Calculated properties

r2SCAN gives Ga10Si2O19 (space group Cmc21) a shear modulus G of 60 GPa and a Young's modulus of 156 GPa. r2SCAN+rVV10 predicts that Ba2BiInSe5 (space group Pnma) has a mass per unit volume of 5.87 g/cm³, a decomposition energy ΔEd (compound minus competing phases) of 49 meV atom⁻¹ and an atomisation energy per atom of 3.98 eV per atom. Measurements on Ba2BiInSe5 (Cmc21) find a density of 6.049 g/cm³ (single crystal, 293 K, X-ray density, single-crystal X-ray diffraction). r2SCAN+D4 predicts that ZrSb3 (space group Pmc21) has a shear modulus G of 26 GPa and a Young's modulus of 69 GPa. r2SCAN gives Mn3Pd6Bi (space group P21/m) a mass per unit volume of 10.57 g/cm³, an atomisation energy per atom of 4.06 eV per atom and a density of states at the Fermi level of 0.311 per eV per atom. r2SCAN+rVV10 gives Sb3O4F7 (space group P21/m) a shear modulus G of 31 GPa and a Young's modulus of 73 GPa. r2SCAN predicts that SrIr4PbGe2Si2 (space group P4/mmm) has a mass per unit volume of 11.50 g/cm³, an atomisation energy per atom of 5.56 eV per atom and a density of states at the Fermi level of 0.244 per eV per atom. r2SCAN gives the (001) surface of Sr21Sm2O24 (space group P2/m) a surface energy γ of 0.61 J/m^2. r2SCAN+rVV10 gives Zr7As8 (space group Fm-3m) a mean atomic volume of 21.1 Å3/atom. r2SCAN gives BaCu9Al4 (space group I4/mcm) a B0 of 104 GPa. HSE06 gives Rb4MgMoN4 (space group I222) a computed Eg of 2.84 eV. r2SCAN predicts that LiMgCd3InO6 (space group C2) has an enthalpy of formation of -1.74 eV per atom. r2SCAN gives Mo3(OH)I5 (space group C2/c) a magnetic moment per atom of 0.00 μB per atom. r2SCAN predicts that ZrAu (space group P4/nmm) has a magnetic moment per atom of 0.00 μB per atom. r2SCAN predicts that SiO2 (space group I-42d) has a B0 of 201 GPa. Measurements on SiO2 (amorphous, fused silica) find a bulk modulus of 37 GPa (approximate value). r2SCAN+rVV10 predicts that NaLiSc2Te4 (space group P3m1) has a magnetic moment per atom of 0.00 μB per atom. r2SCAN predicts that Be3AlN3 (space group P63/mmc) has a B0 of 238 GPa.